Simulation summary

| formula | symmetry | system | method | germanium-73 quadrupole coupling constant (QCC) [MHz] | Voronoi spin population of the atom [electrons] |
|---|---|---|---|---|---|
| α-quartz GeO2 | P3121 | vacancy of O next to a vacancy of O, charge -1, spin 1/2, about C2 symmetry, nucleus: Ge with 2 O at 1.83 Å, with the most spin | DD-PBE0 on HSE06 geometries | 40.5 | 0.244 |